| Crystal | Case | Method | Remark | Result |
|---|---|---|---|---|
| reaction Ru(C6H6)(chd)* → Ru(cyclo[CH2CHCHCHCHCH])(C6H6)* + H* on Ru(0001) precovered with 7.5 NH per nm² | 1.59 nm² cell, chd: 1,3-cyclohexadiene | r2SCAN+rVV10//rev-vdW-DF2 | the same calculation in rev-vdW-DF2 missed its lab check on clean surfaces' barriers; it binds differently on the clean surface | coverage-induced shift of the transition-state energy from its clean-surface value, both relative to the gas phase 0.56 eV |
| Sb + Xe system (two neutral atoms in free space) | lowest state found, impact parameter b = 0, vs. E<sub>cm</sub> | scalar-relativistic ωB97M-V | not checked against measurements | apsis of the collision at 1000 eV 0.747 Å; apsis of the collision at 3000 eV 0.535 Å |